First-principles data

Task: estimate the r2SCAN+rVV10 result for diamond(100)-(2×1), with one H on each dimer atom, after adsorbing 3.0 HCl per nm² (1.01 nm² cell) (remark: a rebuilt layer, which a real surface needn't reach; from a provisional projection).
Answer: mean Cl-H ICOHP (added Cl bonded to 1 H) -7.60 eV and mean Cl-H bond order ICOBI (added Cl bonded to 1 H) 0.86